[vdW-DF3-opt1] CoGeTi(10-10) slab [No. 186], 13.7 Å thin film (remark: doubtful: it includes the strain energy of another functional's geometry): specific surface energy = 2.6 J m-2
[PBEsol] TiNb8 [I4/mmm], Mo substituting for Nb (next to 6 Nb and 2 Ti), 1 in 24: density of electronic states g(E) within roughly 0.4 eV on either side of the Fermi level = 1.412 states/eV per atom
[r2SCAN] Al4As3Ga2Sb3 [No. 6], neutral aluminum-on-arsenic antisite defect (Al_As) (site 1 of 3), 24-atom host supercell, chemical potentials taken from the elemental phases (remark: doubtful): defect formation enthalpy ΔHf = 2.4 eV
[PET-OMat-S (machine-learned potential)] AgW6(100) slab [No. 12], 9.4 Å thin film: specific surface energy = 3.1 J m-2
[PET-MAD-S 1.6 (machine-learned potential)] ordered CdS0.5Te0.5(11-20) slab [No. 160], 8.7 Å thin film: specific surface energy = 0.3 J m-2
[HSE06] PbSe2(110) slab [No. 205], 10.1 Å thin film: calculated smallest direct gap = 1.563 eV
[r2SCAN+rVV10] Mg7CoGe6O21 [P1], far pair: total spin moment ms of the cell = 10 μ_B, maximum site-projected spin moment = 3.224 μ_B
[MS1] As14Au2Te19 [No. 1], closely spaced dopants (remark: doubtful: it includes the strain energy of another functional's geometry): defect–defect interaction energy (negative if attractive) = -0.810 eV
[HSE06] ordered Sc4.5Al1.5N [No. 164]: density of electronic states g(E) within roughly 0.4 eV on either side of the Fermi level = 0.663 states/eV per atom
[PBEsol] AlIrTa [No. 189]: density of electronic states g(E) within roughly 0.2 eV on either side of the Fermi level = 0.387 states/eV per atom, Voigt–Reuss–Hill shear modulus = 105.8 GPa, E_VRH = 275.9 GPa, elastic constant C11 = 387.8 GPa, elastic constant C12 = 203.8 GPa, elastic constant C13 = 139.7 GPa
[PBEsol] AuIn4Ti5 [No. 123], neutral indium-site vacancy (V_In) (site 1 of 2), 40-atom host supercell, chemical potentials taken from the elemental phases: defect formation enthalpy ΔHf = 2.5 eV
[HSE06] martensitic Co2NbSn, neutral cobalt-site vacancy (V_Co) (site 1 of 2), 32-atom host supercell, chemical potentials taken from the elemental phases (remark: doubtful: it includes the strain energy of another functional's geometry): defect formation enthalpy ΔHf = 0.4 eV
[r2SCAN] BPSe4 [No. 82]: length of lattice vector a = 5.706 angstrom, unit cell dimension c = 8.537 angstrom
[BEEF-vdW] Co3Mn4Rh(100) slab [No. 139], 4.0 Å thin film (remark: doubtful: it includes the strain energy of another functional's geometry): specific surface energy = 2.3 J m-2
[HISS] Au2Cu8Si(100) slab [No. 12], 6.3 Å thin film: work function = 4.5 eV
[r2SCAN] Y5CN4 [R-3m]: elastic constant C33 = 318.1 GPa, elastic constant C44 = 112.6 GPa, ν_VRH = 0.222, polycrystalline longitudinal elastic wave velocity vl = 7.346 km/s, transverse wave speed cT in a polycrystalline solid = 4.391 km/s, θD from elastic constants = 586.2 K
[EAM (force field)] Al4CuNi [No. 164] (remark: doubtful: it relaxed to a cell whose proportions differ from the given one's by over 8%): Voigt–Reuss–Hill shear modulus = 35.71 GPa, E_VRH = 94.90 GPa, elastic constant C11 = 144.2 GPa, elastic constant C12 = 68.85 GPa, elastic constant C13 = 61.49 GPa, elastic constant C33 = 159.7 GPa
[r2SCAN+SOC] BrCaHS(11-20) slab [No. 186], 4.3 Å thin film: IP = 7.2 eV
[PET-OMAD-S (machine-learned potential)] As2BrClSr4 [No. 10]: Voigt–Reuss–Hill shear modulus = 18.00 GPa, E_VRH = 45.11 GPa, highest phonon frequency at q = 0 for the cell used in the calculation = 173.6 cm^-1, ν_VRH = 0.253, polycrystalline longitudinal elastic wave velocity vl = 3.641 km/s, transverse wave speed cT in a polycrystalline solid = 2.093 km/s
[HSE06] Ac4Cu4O4S3Se [No. 107]: E_f = -2.2 eV per atom
[LDA] Br5CsMgRb2 [No. 71], rubidium-site barium (Ba_Rb), 1 out of 8: calculated maximum gap around the Fermi energy = 3.359 eV, calculated energy of the lowest unoccupied state relative to the highest occupied state = 0.000 eV
[rVV10] Sb3Se4 [No. 166], selenium-site bromine (Br_Se) (3-fold site), 1 out of 16: density of electronic states g(E) within roughly 0.4 eV on either side of the Fermi level = 0.468 states/eV per atom
[HSE06] IrRhW2(100) slab [No. 139], 7.7 Å thin film: calculated VBM–CBM gap = 0.0 eV
[r2SCAN] Ga3Y(111) slab [No. 221], 7.3 Å thin film: specific surface energy = 1.0 J m-2